Computed values

Crystal	Symmetry	System	Theory	Result
HfN	P6_3/mmc, #194	-3% (0001) biaxial strain	DFT (PBE)	lowest optical-branch frequency at the BZ center (negative for an imaginary mode) 133.0 cm⁻¹
Sn2SSe	Pmm2	-	PBE+rVV10L	volume per atom 26.1 A^3/atom
Sc2ZnSe4	Fd-3m, #227	-	DFT (PBE)	volume per atom 24.2 A^3/atom
TaNbCN	P3m1	-2.4% biaxial strain in the (11-20) plane	DFT (PBEsol)	lattice strain Δd/d0 of the (11-20) planes 4.135 %